crystal	symmetry	case	method	remark	result	measured
zinc metasilicate (ZnSiO3)	Pnma	(100) face, 9.8 Å thick layer	HLE17	-	EA 4.3 eV	-
Al7Ta	Fm-3m	neutral aluminum on the tantalum site, supercell of 64 atoms	HSEsol	-	density of states within about 0.4 eV of the Fermi energy 0.466 states/eV per atom	-
AtFPb	P4/nmm	2D slab, 1L	rev-vdW-DF2	-	computed minimum direct band gap 2.152 eV	-
PtSe2TaTe2	Pm	-	optB88-vdW	-	computed energy band gap 0.0 eV	-
WC-type ruthenium monoboride	-	(11-20) face, 8.5 Å thick layer	WC	-	density of states within about 0.2 eV of the Fermi energy 0.481 states/eV per atom	-
SrHfO3	R-3	neutral O vacancy, 30-atom cell	evGW0@r2SCAN	doubtful	computed largest gap near EF 3.133 eV	undoped SrHfO3 (cubic perovskite, Pm-3m): band gap 6.1 eV
CaS2Sc	R-3m	magnesium dopant on a calcium site, 1 of 7 replaced	SevenNet-0 (machine-learned potential)	-	substitution energy E_sub 1.7 eV	-
B2BaGa2O7	Cmcm	aluminum dopant on a gallium site, 1 of 4 replaced	GW (G₀W₀@r2SCAN)	-	computed largest gap near EF 7.039 eV; computed energy gap between occupied and unoccupied states 7.039 eV	-
K2NaRhF6	Fm-3m	(110) surface, 11.8 Å film	PBEsol	-	EA 3.4 eV	-
H4Li3NaSe4	P2	-	HSE06	-	hole conductivity effective mass (directional harmonic mean) 0.944 m_e; shear modulus (VRH average) 5.72 GPa; aggregate Young's modulus Y (VRH) 15.34 GPa; maximum zone-centre vibrational frequency of the computational cell 2404 1/cm; Poisson's ratio (Voigt–Reuss–Hill average) 0.340; polycrystalline P-wave velocity 3.064 km/s	-
PtAg5	P-62m	-	PET-OMAD-S (machine-learned potential)	-	shear modulus (VRH average) 43.07 GPa; aggregate Young's modulus Y (VRH) 116.5 GPa; C11 190.9 GPa; C12 112.0 GPa; C13 90.39 GPa; C33 211.9 GPa	-
BaBr3Rb	Pmmn	-	r2SCAN	-	CBM effective mass 0.40 m_e	-
CuNa5O2Te	P4/mmm	-	r2SCAN+D4	-	computed largest gap near EF 1.900 eV; computed energy gap between occupied and unoccupied states 1.900 eV	-
AsAuO4	I-4	-	MACE-MPA-0 (machine-learned potential)	-	bulk elastic modulus 36 GPa	-
GaIn2Sb3	P3m1	neutral vacancy on the antimony sublattice (site 3 of 6), vs. pure elements, 36 atoms/cell	r2SCAN	doubtful	formation enthalpy 2.8 eV	-
BeO	F-43m	(110) surface, 5.4 Å film	HSE06	-	surface energy per unit area 1.5 J m⁻²	-
B5H3O11Sr2	C2	neutral vacancy on the hydrogen sublattice (2-fold site), vs. pure elements, 42 atoms/cell	MACE-MPA-0 (machine-learned potential)	-	formation enthalpy 2.7 eV	-
Hf2Ni2Zn3	C2/m	-	PBEsol	-	elastic-constant Debye temperature TD 325.9 K	-
Pt5Ti	Cmmm	(100) face, 9.7 Å thick layer	TM	-	workfunction 5.1 eV	-
BiO6Pb2Ru	P21/c	(001) face, 8.3 Å thick layer	HSE06	not the ground state	largest on-site spin moment 1.526 μB	-
ordered Sn0.6Ge0.4	C2	neutral vacancy on the tin sublattice (site 6 of 6), 30-site supercell, μ_Ge at the Ge-rich limit	PBEsol	-	formation enthalpy 1.9 eV	-
FeCoPt3Ni4	Cm	-	PBEsol	-	alloy formation enthalpy from the C2/m parent compounds Co2Pt3Ni4 and Fe2Pt3Ni4 -4.877 meV per atom; Poisson's ratio (Voigt–Reuss–Hill average) 0.311; polycrystalline P-wave velocity 5.184 km/s; vt (polycrystal) 2.716 km/s; elastic-constant Debye temperature TD 392.9 K	-
AlRuTaV	F-43m	(110) face, 6.6 Å thick layer	r2SCAN	-	nearest-neighbor distance averaged over all atoms 2.603 Å; z_max − z_min of the slab's atomic positions 4.539 Å; shortest nearest-neighbor distance 2.550 Å	-
CoRhTiZn	F-43m	(110) face, 8.3 Å thick layer	r2SCAN	-	nearest-neighbor distance averaged over all atoms 2.454 Å; z_max − z_min of the slab's atomic positions 6.750 Å; shortest nearest-neighbor distance 2.397 Å	-